Relaxed structures from a DFT study of the reaction MoO2(acac)2* → MoO2(CH3C(O)CC(CH3)O)(acac)* + H* on Mo(110) precovered with 1.7 acac per nm²

They can include metastable forms and reference structures, such as a clean host or a free molecule. Learned potentials proposed many of the starting structures, and made any amorphous part.

A slab (C15H21Mo100O6), relaxed in rev-vdW-DF2 with the first 50 atoms held:
142
Lattice="13.6343 0 0 -4.5448 12.8545 0 0 0 25" pbc="T T F"
Mo 0 0 6
Mo 2.727 0 6
Mo 5.454 0 6
Mo 8.181 0 6
Mo 10.907 0 6
Mo -0.909 2.571 6
Mo 1.818 2.571 6
Mo 4.545 2.571 6
Mo 7.272 2.571 6
Mo 9.998 2.571 6
Mo -1.818 5.142 6
Mo 0.909 5.142 6
Mo 3.636 5.142 6
Mo 6.363 5.142 6
Mo 9.089 5.142 6
Mo -2.727 7.713 6
Mo 0 7.713 6
Mo 2.727 7.713 6
Mo 5.454 7.713 6
Mo 8.181 7.713 6
Mo -3.636 10.284 6
Mo -0.909 10.284 6
Mo 1.818 10.284 6
Mo 4.545 10.284 6
Mo 7.272 10.284 6
Mo 0.909 1.286 8.226
Mo 3.636 1.286 8.226
Mo 6.363 1.286 8.226
Mo 9.089 1.286 8.226
Mo 11.816 1.286 8.226
Mo 0 3.856 8.226
Mo 2.727 3.856 8.226
Mo 5.454 3.856 8.226
Mo 8.181 3.856 8.226
Mo 10.907 3.856 8.226
Mo -0.909 6.427 8.226
Mo 1.818 6.427 8.226
Mo 4.545 6.427 8.226
Mo 7.272 6.427 8.226
Mo 9.999 6.427 8.226
Mo -1.818 8.998 8.226
Mo 0.909 8.998 8.226
Mo 3.636 8.998 8.226
Mo 6.363 8.998 8.226
Mo 9.089 8.998 8.226
Mo -2.727 11.569 8.226
Mo 0 11.569 8.226
Mo 2.727 11.569 8.226
Mo 5.454 11.569 8.226
Mo 8.181 11.569 8.226
Mo 0.005 0.001 10.41
Mo 5.459 0.021 10.427
Mo 10.938 0.018 10.427
Mo 9.997 2.577 10.445
Mo 6.373 5.142 10.443
Mo 9.089 5.133 10.437
Mo 11.8 5.141 10.419
Mo 3.636 5.157 10.45
Mo 2.711 7.733 10.447
Mo 5.439 7.71 10.444
Mo 10.906 7.699 10.426
Mo 1.831 10.307 10.427
Mo 3.649 12.851 10.445
Mo -0.881 2.561 10.479
Mo 1.84 2.571 10.48
Mo 4.54 2.585 10.486
Mo 7.264 2.576 10.461
Mo 0.913 5.141 10.467
Mo 0.001 7.714 10.479
Mo 8.176 7.719 10.463
Mo -0.897 10.271 10.472
Mo 4.569 10.266 10.5
Mo 7.264 10.278 10.517
Mo 9.987 10.285 10.497
Mo -1.835 12.829 10.451
Mo 4.539 6.435 12.526
Mo 2.701 11.59 12.548
Mo 3.721 1.185 12.649
Mo 6.397 1.24 12.604
Mo 9.086 1.298 12.582
Mo 11.808 1.284 12.557
Mo 8.168 3.827 12.605
Mo 10.878 3.848 12.57
Mo -0.086 3.863 12.563
Mo -0.936 6.394 12.62
Mo 7.255 6.355 12.555
Mo 9.994 6.403 12.567
Mo 9.094 8.89 12.644
Mo -2.775 11.594 12.582
Mo 0.984 1.246 12.727
Mo 5.438 3.819 12.658
Mo 2.725 3.935 12.699
Mo 1.847 6.424 12.66
Mo -1.861 8.915 12.655
Mo 6.367 8.856 12.732
Mo 0.986 9.031 12.698
Mo 3.69 9.068 12.664
Mo -0.003 11.528 12.664
Mo 8.146 11.596 12.71
Mo 5.452 11.688 12.672
O 1.266 3.257 14.062
O -1.452 10.624 14.058
O 4.031 3.475 14.286
O 0.473 6.388 14.29
O 7.826 9.24 14.261
O 5.074 9.425 14.314
C -0.295 8.633 14.452
C 0.84 7.707 14.616
C -0.183 10.105 14.551
C 3.978 2.136 14.714
H -1.31 8.212 14.735
C 7.905 10.58 14.707
C 5.269 10.772 14.685
C 1.332 2.02 14.76
C 6.63 11.273 14.81
C 2.693 1.496 14.862
H 6.074 2.054 15.286
H 3.219 11.094 15.283
H 2.743 0.562 15.432
H 6.683 12.204 15.384
H 9.876 10.337 15.558
C 5.075 1.849 15.713
H -0.618 2.224 15.654
H 2.55 6.97 15.679
C 4.239 11.26 15.676
H 0.236 11.868 15.717
C 1.781 7.747 15.798
C 8.893 10.741 15.839
C 0.207 10.779 15.843
C 0.411 1.968 15.948
H 2.299 8.711 15.876
H 4.354 12.335 15.872
H 5.052 0.814 16.068
H 9.014 11.803 16.091
H 1.201 10.452 16.17
H 0.412 0.96 16.384
H 4.947 2.518 16.585
H -0.522 10.529 16.636
H 4.336 10.706 16.63
H 0.743 2.679 16.728
H 1.231 7.556 16.738
H 8.534 10.207 16.739
